ScCd3 (P63/mmc), (0001) face, 7.4 Å film
functional: PBE
E_vac − EF: 4.0 eV

PdNiSi (P-62m), (10-10) face, 10.6 Å film
functional: r2SCAN
E_vac − EF: 4.7 eV

TiTa (Cmmm), (010) surface, 9.3 Å film
functional: vdW-DF-cx
E_vac − EF: 4.8 eV

B2 LiPd, (110) face, 6.2 Å film
functional: revPBE
E_vac − EF: 3.8 eV

Sn3S2Se3Te (Cm), sheet, 2 layers
functional: PBE+D3(BJ)
remark: doubtful
E_vac − EF: 5.3 eV

TiNbC2 (R-3m), (11-20) face, 9.3 Å film
functional: PBE
E_vac − EF: 3.9 eV

Ta2TiC3 (I4/mmm), (001) face, 13.2 Å film
functional: PBEsol
E_vac − EF: 3.7 eV

TiSn2Se6, sheet
functional: PBEsol
E_vac − EF: 5.8 eV

YGa2 (P6/mmm), (11-20) face, 10.6 Å film
functional: PBE
E_vac − EF: 4.3 eV

TiGeSi (Fdd2), (010) face, 8.6 Å film
functional: PBEsol
E_vac − EF: 3.9 eV

Ta2VC3 (C2/c), (010) surface, 9.3 Å film
functional: r2SCAN+rVV10
E_vac − EF: 4.2 eV

TiPtSi (Pnma), (010) face, 5.7 Å film
functional: PW91
E_vac − EF: 4.6 eV

H-phase Ti2AlC, (10-10) face, 5.3 Å film
functional: PBEsol
E_vac − EF: 3.9 eV

Pt2Si3 (P63/mmc), (0001) surface, 18.1 Å film
functional: PBE
E_vac − EF: 4.3 eV

ordered Ta0.5Nb0.5N (P-6m2), (11-20) face, 7.4 Å film
functional: PBE
E_vac − EF: 4.0 eV

fluorite-type CoSi2 (Fm-3m), (111) surface, 9.2 Å film
functional: LDA
E_vac − EF: 5.4 eV
experiment: CoSi2 (Fm-3m): work function = 4.4 eV (approximate mid-value of reported values)

PrH3O3 (P63/m), (0001) surface, 7.5 Å film
functional: PBE
E_vac − EF: 2.6 eV

CuSnP2 (I-42d), (110) face, 7.9 Å film
functional: LDA
E_vac − EF: 5.2 eV

fluorite-type platinum dialuminide, (110) face, 8.4 Å film
functional: PW91
E_vac − EF: 4.5 eV

Pt2Bi3Sb (R-3), (0001) face, 7.9 Å film
functional: r2SCAN
E_vac − EF: 4.2 eV

zirconium triselenide (P21/m), sheet, 2 layers
functional: optB88-vdW
E_vac − EF: 5.4 eV

TiTaSiGe (Cm), (010) surface, 3.6 Å film
functional: optB86b-vdW
E_vac − EF: 4.2 eV

MgCuZnO3 (P3m1), (11-20) face, 6.4 Å film
functional: PBEsol
E_vac − EF: 5.0 eV

HfZrSn2Se8, sheet
functional: PBE
remark: doubtful
E_vac − EF: 6.0 eV

YInSSe2, Ca substituting for Y in a sheet, 25% Ca
functional: r2SCAN
remark: doubtful
E_vac − EF: 7.6 eV

BaNi2As2 (C2/m), (001) surface, 4.0 Å film
functional: PBEsol
remark: doubtful
E_vac − EF: 4.2 eV

PtPd5Si3 (Amm2), (010) surface, 11.2 Å film
functional: PBE
E_vac − EF: 4.7 eV

VNbAs2Br2 (Cm), sheet, 1 layer
functional: PBE+D3(BJ)
remark: doubtful
E_vac − EF: 4.0 eV

RuCuAl4 (P4/mmm), (101) surface, 6.7 Å film
functional: PBE
E_vac − EF: 4.4 eV

C40 niobium disilicide, (0001) face, 8.8 Å film
functional: PBEsol
E_vac − EF: 4.1 eV
experiment: NbSi2 (P6222): work function = 4.18 eV (298 K)

TaSTe (R3m), sheet, 1 layer
functional: PBE+D3(BJ)
remark: doubtful
E_vac − EF: 4.1 eV

CrMnB8 (C2/m), (100) face, 10.8 Å film
functional: PBEsol
E_vac − EF: 5.6 eV